DFT results

formula  space group  system  functional  remark  result
(100)-oriented GaAl₂Sb₂As surface  Imm2  6.4 Å thick  PBE  -  electron affinity (EA) 4.78 eV
VCoSi  F4̄3m  substitutional Ga on the Si site (Ga_Si), 1/8 substitution  PBE  -  energy of substitution 1.59 eV
Zr4CdAlC2  P-6m2  Zn substituting for Al, under -0.75% of biaxial strain in the (0001) plane, 1 in 4  PBE  -  lattice constant a 3.296 Å; cell length c 15.06 Å; average bond length at the dopant site (12 nearest neighbors) 3.170 Å; per-atom volume change ΔV/V_0 -0.111 %
ZrSSe  P3m1  sheet, 4-layer  PBE+D3(BJ)  -  avg. NN distance r_NN 2.596 Å; thickness excluding van der Waals radii 20.74 Å; mean interlayer distance 5.894 Å
ordered Hf₀.₅Zr₀.₅WN₂O₂  P1  -  LAK  doubtful  direction-averaged hole mass m_h (harmonic mean) 1.429 m0
(100)-oriented Ag₂NiSn surface  Pmn2₁  9.1 Å thick  r²SCAN  -  electron work function 4.54 eV
ordered Hf₀.₅Zr₀.₂₅Ti₀.₂₅S₂  P2/m  sheet, 2-layer  HSE06  -  calculated energy gap 1.53 eV
ordered Ge₁.₅Si₁.₅N₄  R3  substitutional Ga on the Si site (GaSi), 1/6 substitution  PBE  -  lattice constant a 9.530 Å; cell length c 5.836 Å; average bond length at the dopant site (4 nearest neighbors) 1.942 Å; per-atom volume change ΔV/V_0 2.211 %